Simulation summary

DFT (r2SCAN) run on cubic ZnCuZr2 in Fm-3m (remark: the magnetic order is undecided) finished: magnetic moment per atom = 0.00 μ_B/atom
DFT (r2SCAN) run on cubic Sn3Pb2Ba8Sb3O24 in Pm-3m finished: formation energy per atom = -2.29 eV per atom
HSE06+D3 run on trigonal Be2Li4P2Se in P-3m1 finished: magnetic moment per atom = 0.00 μ_B/atom
r2SCAN+D4 run on GeP3 in R-3m finished: K0 = 57 GPa
hybrid DFT (HSE06) run on tetragonal Sn2CdMgP4 in I-4 finished: calculated VBM–CBM gap = 1.67 eV
r2SCAN+rVV10 run on rhombohedral zirconium nitride (ZrN) in R-3m finished: formation energy per atom = -1.99 eV per atom [experimental value: ZrN (fcc metal lattice, Fm-3m): formation enthalpy -365.3 kJ/mol, or -1.893 eV/atom (298 K)]
DFT (PBEsol) run on tetragonal Sn2Co4MnSc in I41/amd finished: calculated VBM–CBM gap = 0.00 eV
DFT (r2SCAN) run on PaRuGe in Pnma finished: √⟨v_F²⟩ = 1.97 10⁵ m/s
hybrid DFT (HSE06) run on hexagonal boron phosphide (BP) in P63mc finished: calculated VBM–CBM gap = 2.07 eV [experimental value: BP (F-43m): band gap 2.0 eV (298 K)]
DFT (r2SCAN) run on hexagonal TiScB4 in P6/mmm finished: calculated density = 4.07 g/cm3, E_hull (compound itself excluded from the hull) = 2 meV/atom, E_coh per atom = 6.57 eV per atom, density of states at the Fermi level = 0.24 per eV per atom
PET-MAD corrected by r2SCAN+rVV10 run on cubic lithium phosphide (Li3P) in Fm-3m, temperature: 1000 finished: CTE anisotropy Δα (max − min over a, b and c) between 300 K and 1000 K, from MD using a DFT-corrected force field = 0.0 ×10⁻⁶ K⁻¹
DFT (r2SCAN) run on π-tin selenide, no spin finished: formation energy per atom = -0.44 eV per atom [experimental value: SnSe (Pnma): formation enthalpy -94.1 kJ/mol, or -0.488 eV/atom (298 K)]
DFT (r2SCAN) run on BaHo2NiO5 in Immm finished: formation energy per atom = -3.10 eV per atom
DFT (r2SCAN) run on rhombohedral Mo2Nb3B12 in R-3m finished: shear modulus G = 219 GPa, elastic modulus (E) = 522 GPa
HSE06+D3 run on orthorhombic Cu2Ba3O6 in Cmmm finished: magnetic moment per atom = 0.00 μ_B/atom
DFT (r2SCAN) run on Ti4ZnB4 in Immm finished: formation energy per atom = -0.82 eV per atom
hybrid DFT (HSE06) run on monoclinic Zn2CaBaO4 in P21/c finished: calculated Eg^dir = 3.77 eV
DFT (PBEsol) run on hexagonal SnRh in P6/mmm finished: calculated density = 9.63 g/cm3, E_hull (compound itself excluded from the hull) = 20 meV/atom, density of states at the Fermi level = 0.29 per eV per atom
DFT (r2SCAN) run on tetragonal Zn4Zr5 in I4/mmm, (110)-oriented surface finished: surface energy = 1.82 J/m²
strained cells' stresses (r2SCAN+rVV10) run on chalcopyrite MgGeSb2, temperature: 900, bands: hse06, carriers: electrons, doping: 19 finished: P-wave modulus (AMSET input) = 74 GPa
derived from AMSET without the carriers' screening of phonons (r2SCAN's bands fitted to HSE06's, with spin-orbit coupling), and from the phonons' Boltzmann equation (r2SCAN) run on trigonal TaAu2CuTe4 in P31 finished: ZT_max (n-type, T = 600 K, κph scaled from 300 K) = 0.4
r2SCAN+U run on rhombohedral calcium manganite (CaMnO3) in R-3 finished: maximum on-site magnetic moment = 2.64 μB, spontaneous magnetization = 0.00 T, energy of the lowest non-ferromagnetic order relative to the ferromagnetic state = -22 meV per magnetic atom [experimental value: CaMnO3 (orthorhombic perovskite, Pnma): ordered moment 2.75 μB (for Mn)]
DFT (r2SCAN) run on Ca5As3 in P63/mcm (remark: only rough, in a semimetal) finished: intermediate principal plasma energy normalized to the largest = 0.47
r2SCAN+rVV10 run on rhombohedral Bi3Pb in R-3m, no spin finished: formation energy per atom = 0.04 eV per atom
hybrid DFT (HSE06) run on orthorhombic In2SiO5 in Pnnm finished: calculated VBM–CBM gap = 3.88 eV
DFT (r2SCAN) run on rhombohedral TiRaO3 in R3m finished: clamped-ion dielectric permittivity ε(∞) = 4.89, lowest optical phonon frequency at Γ = 163 cm^-1, highest Γ-point phonon frequency including LO–TO splitting = 701 cm^-1
DFT (r2SCAN) run on Cs6NiAs2 in Cmcm finished: magnetic moment per atom = 0.00 μ_B/atom
DFT (r2SCAN) run on rhombohedral Ga2In6Sr3BaGe15 in R3, (11-23)-oriented surface (remark: perhaps lowered by a distortion) finished: surface energy = 0.69 J/m²
DFT (r2SCAN) run on triclinic ThPb5K3F17 in P1, (100)-oriented surface (remark: may be polar) finished: surface energy = 0.41 J/m²
PBE0 run on LuZnF5 in C2/c (remark: without LO-TO splitting) finished: top zone-centre optical mode = 550 cm^-1
r2SCAN+rVV10 run on monoclinic In3AsS3 in Cm, (11-3)-oriented surface finished: surface energy = 0.62 J/m²
r2SCAN+rVV10 run on monoclinic TiZr2HfO8 in P21, (210)-oriented surface finished: surface energy = 1.52 J/m²